{"compound": "Cs2RbSn3I9", "space_group": "P-3m1, #164", "method": "PBE", "lattice constant a [Å]": 8.877, "lattice constant c [Å]": 10.87, "density [g/cm³]": 4.141, "mean distance to the nearest neighbour [Å]": 3.393}
{"compound": "hcp Sn", "system": "3 GPa", "method": "PBE", "lattice constant a [Å]": 3.352, "lattice constant c [Å]": 5.376, "density [g/cm³]": 7.535, "mean distance to the nearest neighbour [Å]": 3.312, "shortest distance from Sn to its first shell of neighbours [Å]": 3.312, "longest distance from Sn to its first shell of neighbours [Å]": 3.352, "experimental value": "Sn (white tin, I41/amd) at ambient pressure: density = 7.28 g/cm³ (293 K)"}